First-principles data

We ran r2SCAN with semicore states on an O atom (bonded to 2 In and 2 Ga at 1.97 to 2.22 Å) in amorphous InGaZnO4 (defect-free, quenched sample 8) (remark: such values missed their lab check; a learned potential made the glass) and found that its quadrupole coupling C_Q of ¹⁷O is 2.01 MHz.